According to DFT-PBEsol, TiTaRu$_2$ (P4/mmm) (-1% (110) biaxial strain) has a DOS within ~0.2 eV of E$_F$ of 0.773 states/eV per atom, an average Fermi velocity of 3.382 10⁵ m/s, a ΔE vs. the undeformed cell of 3.759 meV per atom and a mean in-plane normal stress in the tension-positive convention of -3.604 GPa.
According to DFT (r2SCAN), Li$_2$CuF$_4$ (P2$_1$/c) has a theoretical density of 3.812 g cm⁻³, an average nearest-neighbor distance ⟨d$_{NN}$⟩ of 1.917 angstrom, a unit-cell parameter a of 2.933 angstrom, a b-axis length of 9.289 angstrom, a cell parameter along the c axis of 5.376 angstrom and a lattice parameter β (conventional cell) of 114.1 deg.